Simulation summary

Formula, Symmetry, System, Theory, Remark, Result
alpha-quartz GeO₂, "P3₁21, No. 152", "defect pair of a substitutional hafnium impurity at the germanium site and a substitutional silicon impurity at the germanium site, +1 charge state, S = 1/2, symmetry close to C1", HSE06, "HSE06, which gave the structure, may spread the hole too far", total spin population on the Ge atoms 0.00 electrons; total spin population on the Hf atoms -0.02 electrons; total spin population on the O atoms 1.04 electrons; total spin population on the Si atoms -0.02 electrons
monoclinic ZrO2, P21/c, "Ge on Zr's site next to Ta on Zr's site, charge 0, spin 1/2, about C1 symmetry", PBEsol on HSE06 geometries, this charge is never the stable one, total spin population on the Ge atoms 0.42 electrons; total spin population on the O atoms 0.49 electrons; total spin population on the Ta atoms 0.01 electrons; total spin population on the Zr atoms 0.07 electrons